Ca3Al2P4 (#58) was studied in r2SCAN meta-GGA, where its second-order elastic constant C44 equals 57.0 GPa, its second-order elastic constant C55 equals 46.4 GPa and its second-order elastic constant C66 equals 34.6 GPa.